Simulation summary

At the PBE level, RuIr₂Co₃ in P3m1 shows a total magnetic moment per atom of 0.81 Bohr magnetons per atom.
At the HSE06@PBE level, Ge₂As₂Te₅ in P-3m1 (biaxial ε_∥ = +1.5%, (0001) plane) (remark: doubtful: the step to a band edge, which was taken from another method's bands, may not hold here) shows a theoretical band-gap energy of 0.46 eV.
At the PBE level, WVC2 in P3m1 (on the lattice of WSiC2) shows a density of states N(E) averaged over approximately E_F ± 0.4 eV of 0.497 states/eV per atom.
At the PBE level, trirutile zinc tantalate (-1.6% axial strain in the [110] direction) shows an E_strain of 3.102 meV atom⁻¹ and a uniaxial stress (+ tensile, − compressive) of -4.993 GPa.